vanadium iron aluminum silicide VFe₄AlSi₂ (#166)
functional: r2SCAN
K/G: 1.49
longitudinal elastic wave velocity (vl): 8.44 km s⁻¹
shear sound velocity: 5.02 km s⁻¹
average elastic wave velocity vm: 5.56 km s⁻¹
Debye characteristic temperature: 752 K
κph,min: 2.1 W m-1 K-1